First-principles data

Crystal	System	Functional	Remark	Result
single interstitial Be atom in a-Ru80P20	inserted into the largest voids, then relaxed, average over sites	PBEsol on r2SCAN geometries	not checked against measurements; a learned potential made the glass	solution energy (against bulk Be) -0.77 eV; solution energy at the easiest hop's saddle (against bulk Be) 0.46 eV
GaN (wurtzite), Zn content 16.7% and Ge content 16.7% of cation sites	stress-free, one Ga32Zn8Ge8N48 SQS, most favourable unconstrained ferroelectric reversal path identified in a cell of 48 f.u.	LDA	not checked against measurements	switching barrier 107.8 meV per formula unit
Ge	Nb_Ge center, neutral charge state, 1 unpaired electron, off-site Nb, resembling a vacancy–interstitial pair	r2SCAN	rough, as its electronic state depends on the k-points	on-site force constant of Nb (softest direction) 10.9 eV/Å²; on-site force constant of Nb (intermediate direction) 11.5 eV/Å²; on-site force constant of Nb (stiffest direction) 15.7 eV/Å²
amorphous SiO2 with 4.1 OH per nm²	band of the antisymmetric Si-O stretch of O bonded to two Si (one mode per cell) at the reacting site after the step O-H* + SiMe3(OEt) → O-SiMe2(OEt)* + CH4, 1.5 nm² cell	PBEsol	not checked against measurements; one small patch, and a learned potential made the glass; the product may have lower forms; rough, from few k-points	infrared intensity (per cell, summed over both in-plane directions) 210 km/mol